Computed values

| Compound | Case | Method | Remark | Result |
|---|---|---|---|---|
| anatase TiO2 with 2 Al for Ti and 2 Cl for O in 8 formula units | lowest arrangement found, stress-free, space group P-1 | DFT-PBEsol | not checked against measurements | minimum Γ-point optical phonon wavenumber (24-atom cell, without LO/TO splitting) 35 1/cm; highest optical phonon frequency at q = 0 (24-atom cell, no non-analytical correction) 866 1/cm |
| rutile-phase TiO2 containing 2 Sc in place of Ti and 1 vacant O site per 8 formula units | lowest arrangement found, (101) film clamped to the lattice of SnO2, space group P1 | DFT-PBEsol | not checked against measurements | minimum Γ-point optical phonon wavenumber (23-atom cell, without LO/TO splitting) 70 1/cm; highest optical phonon frequency at q = 0 (23-atom cell, no non-analytical correction) 808 1/cm |